Calculated properties

Task: estimate the RPBE//rev-vdW-DF2 result for *Ni(CH2CHCH2)2 + *O → *Ni(CH2CHCH2) + *CH2CHCH2O on Ni(111) (remark: this method puts whole depositions too far uphill).
Answer: reaction energy for separately adsorbed reactants and products 0.03 eV

Q: What does LAK on r2SCAN geometries give for an O atom (bonded to 1 Ga and 2 Zn; 2.68 Å from the defect) at an O vacancy (charge 0; the missing O was bonded to 4 Zn; nearest metals Zn at 1.5 Å, Zn at 1.7 Å, Zn at 2.4 Å, Zn at 2.9 Å and Zn at 3.0 Å) in amorphous gallium zinc oxide with an atomic Ga:Zn ratio of 1:5 (remark: such values missed their lab check; a learned potential made the glass; includes a lasting rearrangement of the glass)?
A: The oxygen-17 quadrupolar coupling C_Q is 4.69 MHz.

Task: estimate the r2SCAN+rVV10 result for RuO4 on aminated monoclinic HfO2(001) bearing 3.8 nm⁻² bridging NH2 and 3.8 nm⁻² bridging OH (molecular adsorption, coverage 0.95 nm⁻²) (remark: not checked against measurements; the surface is metastable, as it has a lower form).
Answer: adsorption energy, defined as E(adsorbate/surface) − E(surface) − E(free adsorbate) -0.78 eV

Q: What does DD-r2SCAN give for the tellurium–gallium complex (TeSi–GaSi) in diamond cubic Si in Fd-3m, No. 227 (global-minimum configuration found for each charge state)?
A: The donor level (0/+1) above Ev is 1.00 eV, the pressure derivative of the (+1/0) level position above the valence-band maximum is -10 meV/GPa and the shift per unit pressure of the (+1/0) trap depth measured from the conduction band edge, EC − ET is -7 meV/GPa.

Q: What does r2SCAN with semicore states give for a Ga atom (bonded to 4 O at 1.83 to 1.90 Å) (the highest in coupling of 3 such) in amorphous gallium zinc oxide with an atomic Ga:Zn ratio of 2:1 (sample 6, generated by quenching, no defect introduced) (remark: such values missed their lab check; a learned potential made the glass)?
A: The quadrupole interaction constant C_Q of the ⁷¹Ga nucleus is 14.7 MHz.

Task: estimate the r²SCAN result for interstitial Ni in amorphous TiSi2O6 (defect charge 0, energetically preferred site of each cell, arithmetic mean over cells) (remark: a learned potential made the glass; an electronic state is unsure).
Answer: Bader charge of Ni 0.37 e and spin moment of the whole cell (N↑ − N↓) 0.0 Bohr magnetons

Q: What does PBE0-D3(BJ) on r2SCAN+rVV10 geometries give for one NH3 molecule in a-TiSi2O6 (site of lowest insertion energy in one supercell, nearest atom of the unperturbed glass 2.26 Å from its center, tightest contact H–O 1.79 Å) (remark: not checked against measurements; a learned potential made the glass; bonds of the glass change)?
A: The incorporation energy E_inc (free-gas reference, negative means bound) is -1.71 eV.

Task: estimate the r²SCAN result for Sb at the Σ9 symmetric tilt boundary with GB plane (221) and tilt axis [1-10] in bcc Mo (replacing the least crowded molybdenum atom, one solute atom for every 0.89 nm²) (remark: this method missed its lab check).
Answer: segregation energy from substitutional solution in bulk molybdenum (negative when the solute is bound) -1.12 eV

Q: What does r2SCAN + transition-state theory give for H_i in a-InGaZnO4 (number of atoms: 168, sample index: 6) (remark: a learned potential made the glass; the activation energy is too high, to judge by measurements)?
A: The diffusion activation energy of the defect (charge state +1, 100–400 °C) is 1.22 eV and the log10 of the pre-exponential factor of the diffusion coefficient in cm²/s, q = +1, from 100 to 400 °C is -1.9.

Q: What does CCSD(T)//ωB97X-D3(BJ) give for the homogeneous gas reaction In(CH3)3 + NH2 → In(CH2)(CH3)2 + NH3 (abstraction route) (remark: the same calculation in ωB97M-V missed its lab check on activation energies; its basis overbinds saddles with such heavy atoms, so the barrier is probably too low)?
A: The enthalpy barrier at 298 K with respect to the free reactants on the doublet potential energy surface is 12.5 kJ mol⁻¹.

Q: What does r2SCAN-D4//ωB97X-D3(BJ) give for the gas-phase ion-pair formation e⁻ + Mg(OH)(hfac) → Mg(OH)⁺ + hfac⁻ + e⁻ (hfac: hexafluoroacetylacetonato) (remark: not checked against measurements)?
A: The thermochemical reaction threshold ΔE(0 K) is 8.73 eV.

Task: estimate the harmonic transition-state theory on rev-vdW-DF2 result for detachment of the CCHCHCHCH ring from Rh(cyclo[CCHCHCHCH])(CO)2* on Rh(100), with the ring and Rh(CO)2 both remaining adsorbed (remark: this method missed its lab check on barriers).
Answer: log10 of the reverse rate constant in s⁻¹ at 300 °C, per site at unit coverages 11.8

Task: estimate the ωB97M-V//r2SCAN+rVV10 result for the reaction O-H* + Y(MeCp)3 → O-Y(MeCp)2* + MeCpH (first ligand exchange) on hydroxylated Y2O3 (bixbyite) (111), 3.1 bridging OH/nm^2 (1.94 nm² surface cell) (remark: r2SCAN+rVV10 missed its lab check on barriers; a higher saddle may lie on the way).
Answer: Ea (relative to the adsorbed state) 1.40 eV, transition-state energy relative to the separated reactants -0.28 eV and Eb,rev referenced to the adsorbed products 0.83 eV

Task: estimate the r2SCAN ΔSCF on r2SCAN+rVV10 geometries result for a surface O atom (bonded to 4 La; 0.7 Å below the adsorbate-free surface's top heavy atom) beside intact adsorbed aniline on adsorbate-free hexagonal La2O3(0001) (adsorbate coverage of 0.83 per nm²) (remark: its lab check passed, but had no case like this; the substrate's O line converged slowly; a little less sure, as it converged slowly).
Answer: binding energy offset of the oxygen 1s photoemission peak from the substrate's own peak -0.17 eV and final-state contribution to the O 1s core-level shift relative to the substrate peak 0.06 eV

Q: What does PBEsol ΔSCF on r2SCAN+rVV10 geometries give for a C atom (bonded to 3 H and N; C-N 1.47 Å; one of 3 alike) of intact adsorbed Zr(NEtMe)4 on monoclinic ZrO2(-111) hydroxylated to 4.5 bridged OH groups/nm² (adsorbate coverage of 0.75 per nm²) (remark: not checked against measurements; a bond of the surface opens)?
A: The C 1s core-level binding-energy shift relative to C bonded to 3 H and N in gaseous Zr(NEtMe)4, averaged over 4 such atoms is -1.14 eV.

Task: estimate the HSE06-D3(BJ)//r2SCAN+rVV10 with a CCSD(T) cluster correction result for the reaction O-SiH(NMe2)2* + OH → O-SiH(NMe2)(OH)* + NMe2 (ligand's substitution by a radical; following O-H* + SiH(NMe2)3 → O-SiH(NMe2)2* + HNMe2; the grafted Si is bonded to one O of the surface) on α-cristobalite SiO2(101) with a single-silanol surface concentration of 4.9 × 10¹⁴ cm⁻² (1.63 nm² supercell) (remark: not checked against measurements; an electron probably moves, or a bond changes, on adsorption; the surface has already gained unpaired spins).
Answer: reactant adsorption energy (negative if bound) -1.81 eV

Q: What does ωB97M-V//ωB97X-D3(BJ) give for the gas-phase dissociation Te(NH2)(NEt2)⁻ → Te(NEt2)⁻ + NH2 (remark: not checked against measurements)?
A: The fragmentation energy at 0 K is 0.85 eV.

Task: estimate the LAK on r2SCAN geometries result for a Ga atom (bonded to 4 O at 1.81 to 1.86 Å) in amorphous gallium zinc oxide with an atomic Ga:Zn ratio of 1:2 (sample 4, generated by quenching, no defect introduced) (remark: such values missed their lab check; a learned potential made the glass).
Answer: quadrupole interaction constant C_Q of the ⁷¹Ga nucleus 12.3 MHz

Q: What does r²SCAN give for a Ga atom (bonded to 4 O; 3.23 Å from the defect) at interstitial H (charge +1; as a hydroxyl; nearest metals Ga at 2.5 Å, In at 2.6 Å, In at 2.7 Å, Ga at 2.9 Å and Zn at 3.0 Å) in a-InGaZnO (In:Ga:Zn = 1:1:2) (remark: not checked against measurements; a learned potential made the glass; without the cell's charged background, about 0.2 eV higher per unit of positive charge; with the core hole its sign may differ)?
A: The initial-state Ga 1s core-level shift (CLS) from the mean Ga binding energy in the defect-free film is 0.36 eV and the initial-state Ga 1s core-level binding energy shift relative to the same atom in the defect-free structure is -0.01 eV.

Task: estimate the r2SCAN with semicore states result for a Zn atom (bonded to 4 O at 1.93 to 2.07 Å) in amorphous Ga-Zn oxide (Ga:Zn = 1:1) (defect-free, quenched sample 8) (remark: such values missed their lab check; a learned potential made the glass).
Answer: C_Q(⁶⁷Zn) 15.4 MHz

Q: What does r²SCAN give for cleavage through a sheet of Ca on Al sites in the (01-12) plane of Al2O3 in R-3c, No. 167 (corundum-type structure, 2.05 Ca per nm² or 1 per 2 primitive cells of the plane, neutral cell, cut between atomic planes 1.35 Å apart, with O outermost on both sides)?
A: The rigid decohesion energy at an opening of 0.25 Å is 0.553 J m-2, the rigid decohesion energy at an opening of 0.4 Å is 1.126 J m-2, the rigid decohesion energy at an opening of 0.45 Å is 1.323 J m-2, the rigid decohesion energy at an opening of 0.65 Å is 2.071 J m-2, the rigid decohesion energy at an opening of 0.9 Å is 2.841 J m-2 and the rigid decohesion energy at an opening of 1.4 Å is 3.796 J m-2.

Q: What does r2SCAN+rVV10 give for the reaction Si-H + HBr → Si-Br + H2 of one molecule with one Si-H bond in hydrogenated amorphous silicon, with 10% H (modelled as H12Si108) (mean over 2 typical bonds) (remark: barely checked against measurements; a learned potential made the glass; probably about 0.2 eV too low, to judge by coupled cluster on molecules; the molecule may have easier ways to react)?
A: The activation barrier ΔE‡ referenced to the molecule's most stable precursor state at the bond is 0.11 eV.

Q: What does r2SCAN+rVV10 give for initially bare ZrN(100), after adsorbing 4.8 O per nm² (0.84 nm² cell) (remark: a rebuilt layer, which a real surface needn't reach; from a provisional projection)?
A: The mean O-Zr ICOHP for added oxygen bonded to 2 Zr is -6.73 eV and the avg. O-Zr bond order from ICOBI, added O on 2 Zr is 0.95.

Task: estimate the GGA-PBEsol result for interstitial iron (Fe(i)) diffusion in rhombohedral perovskite LaAlO3 (path: the lowest for long-range travel along one line, charge +3) (remark: not checked against measurements).
Answer: diffusion barrier 2.02 eV

Q: What does PBE0-D3(BJ) on r2SCAN+rVV10 geometries give for the reaction Ge-Ge + H2 → Ge-H + H-Ge of one molecule with one Ge-Ge bond in a-GeSe (selected typical bond: 2.55 Å, target Ge coordination: 2 Se and 2 Ge, leaving Ge coordination: 3 Se and 1 Ge, angles to the bond at the leaving atom: 105°, 115°, 132°) (remark: barely checked against measurements; a learned potential made the glass; other bonds change too; probably about 0.2 eV too low, to judge by coupled cluster on molecules; a higher saddle may lie on the way)?
A: The activation barrier ΔE‡ referenced to the molecule's most stable precursor state at the bond is 1.34 eV.

Q: What does r²SCAN give for a vacancy of Zr in ZrSiO4 in I41/amd (net spin 0 μB at charge -2 and 1 μB at charge -3) (remark: a lower electronic state was found; one charge is never the lowest (negative U); such values missed their lab check)?
A: The reorganisation energy λ for q = -2, starting at the q = -3 equilibrium geometry is 0.99 eV and the reorganisation energy λ for q = -3, starting at the q = -2 equilibrium geometry is 4.28 eV.

Q: What does rev-vdW-DF2 with spin-orbit coupling give for an AbA CaC AbA BcB CaC AbA-stacked 6-layer WS2 (stacking notation starts at the bottom, capitals mark anions) (remark: not checked against measurements)?
A: The average electrostatic potential at the atoms of layer 2 relative to those of layer 1 (layers numbered from the bottom) is 67.9 mV, the average electrostatic potential at the atoms of layer 3 relative to those of layer 2 (layers numbered from the bottom) is -60.1 mV, the average electrostatic potential at the atoms of layer 4 relative to those of layer 3 (layers numbered from the bottom) is -60.7 mV, the average electrostatic potential at the atoms of layer 5 relative to those of layer 4 (layers numbered from the bottom) is -60.8 mV and the average electrostatic potential at the atoms of layer 6 relative to those of layer 5 (layers numbered from the bottom) is -68.5 mV.

Task: estimate the r²SCAN result for bulk AlP (F-43m) in which 3.12% of the aluminum sites are occupied by cadmium (impurity density 7.6×10²⁰ cm⁻³) (neutral dopants in a periodic supercell, undoped r2SCAN lattice parameters, without SOC) (remark: not checked against measurements).
Answer: valence band maximum minus Fermi energy for the pristine crystal with an equal number of holes in the rigid-band picture 0.129 eV and density of states at the Fermi energy for a rigid-band model of the pristine host with equal hole density 8.5e+21 per eV per cm³

Task: estimate the r2SCAN+rVV10 result for a bilayer of PtSSe (S-Pt-Se from the bottom) sliding from AbC AcB to AbC BaC stacking (sites lettered from the bottom, anions in capitals).
Answer: lattice constant (fixed at the monolayer value) 3.607 Å

Q: What does HSE06 ΔSCF give for a Si atom (bonded to 1 O at 1.72 Å, 1 H at 1.73 Å and 3 Si at 2.32 to 2.36 Å; bonded to the added H; 1.2 Å into the Si from the interface) at interstitial H (charge -1; 2.6 Å into the Si from the interface) in a stack of SiO2 layer on the (110) surface of silicon (remark: atoms' shifts narrowly missed their lab check; one small model of the interface; the frozen core made Si's shifts 12% too large in test molecules)?
A: The Si 2p CLS vs. the average BE inside defect-free Si is -0.24 eV.

Task: estimate the HISS result for the vacancy–nitrogen complex (VGa–NO) in beta-Ga2O3 (Ga site with 4 O neighbours at a mean 1.84 Å and O site with 3 Ga neighbours at a mean 1.87 Å, magnetic moment 1 μ_B at q = -1 and 0 μ_B at q = -2, metastable configuration at q = -2) (remark: one charge is never the lowest (negative U); such values missed their lab check).
Answer: reorganisation energy λ for q = -1, starting at the q = -2 equilibrium geometry 1.98 eV, Huang–Rhys factor in charge state -1, starting from the geometry of charge state -2 71, effective phonon energy at charge -1, -1/-2 configuration coordinate 25 meV, reorganisation energy λ for q = -2, starting at the q = -1 equilibrium geometry 1.70 eV, Huang–Rhys factor in charge state -2, starting from the geometry of charge state -1 51 and effective phonon energy at charge -2, -1/-2 configuration coordinate 30 meV

Q: What does rev-vdW-DF2 give for the elementary step CH3CH2I* → CH2CH2I* + H* on CH2CHCHCH2-covered Ru(0001) with 2.0 preadsorbed CH2CHCHCH2 per nm² (surface cell area 1.02 nm²) (remark: not checked against measurements; an adsorbed state may be short-lived)?
A: The reaction energy for separately adsorbed reactants and products is 0.23 eV.